| Formula | Symmetry | Case | Functional | Remark | Result |
|---|---|---|---|---|---|
| wurtzite AlN | - | defect pair of Mg incorporated on the Al sublattice and C incorporated on the N sublattice, charge 0, spin 1, about Cs symmetry, nucleus: N with 4 Al at 1.89 to 1.90 Å, 2.94 Å from the atom with the most spin | HSE06 | the ground state is unsure | ¹⁴N isotropic hyperfine coupling constant 2.38 MHz; ¹⁴N anisotropic hyperfine constant b (A∥ = a + 2b) 1.21 MHz; ¹⁴N nuclear quadrupole coupling constant 0.17 MHz; electric field gradient asymmetry parameter 0.27; Voronoi spin population of the atom 0.040 electrons; s-orbital spin population in the atom's PAW sphere 0.002 electrons |
| Si2N2O | Cmc21 | Ni on Si's site, charge 0, spin 2, about C1 symmetry, nucleus: N with 2 Si at 1.70 Å and 1 Ni at 1.84 Å, 1.84 Å from the atom with the most spin | HSE06 | - | ¹⁴N isotropic hyperfine coupling constant 10.8 MHz; ¹⁴N anisotropic hyperfine constant b (A∥ = a + 2b) -2.07 MHz; ¹⁴N nuclear quadrupole coupling constant -0.87 MHz; electric field gradient asymmetry parameter 0.26; Voronoi spin population of the atom 0.313 electrons; s-orbital spin population in the atom's PAW sphere 0.018 electrons |
| wurtzite GaN | P63mc | Ca on Ga's site next to Sc on Ga's site, charge 0, spin 1/2, about C1 symmetry, nucleus: N with 3 Ga at 1.96 to 1.99 Å and 1 Ca at 2.25 Å, with the most spin | DD-PBE0 on HSE06 geometries | - | ¹⁴N isotropic hyperfine coupling constant 25.6 MHz; ¹⁴N anisotropic hyperfine constant b (A∥ = a + 2b) 34.3 MHz; ¹⁴N nuclear quadrupole coupling constant 3.57 MHz; Voronoi spin population of the atom 0.722 electrons |
| β-Si₃N₄ | - | defect pair of Ti incorporated on the Si sublattice and C incorporated on the Si sublattice, charge -3, spin 1/2, about C1 symmetry, nucleus: N with 1 C at 1.43 Å, 1 Si at 1.70 Å and 1 Ti at 1.91 Å, 1.91 Å from the atom with the most spin | DD-PBE0 on HSE06 geometries | - | ¹⁴N isotropic hyperfine coupling constant -5.56 MHz; ¹⁴N anisotropic hyperfine constant b (A∥ = a + 2b) -0.68 MHz; ¹⁴N nuclear quadrupole coupling constant 2.76 MHz; Voronoi spin population of the atom -0.008 electrons |
| BN | F-43m | Cr on B's site, charge 0, spin 3/2, about C2v symmetry, nucleus: N with 3 B at 1.53 Å and 1 Cr at 1.82 Å, 1.82 Å from the atom with the most spin, mean of 2 alike | PBEsol on HSE06 geometries | - | ¹⁴N isotropic hyperfine coupling constant -3.14 MHz; ¹⁴N anisotropic hyperfine constant b (A∥ = a + 2b) -0.63 MHz; ¹⁴N nuclear quadrupole coupling constant -0.82 MHz; Voronoi spin population of the atom 0.020 electrons |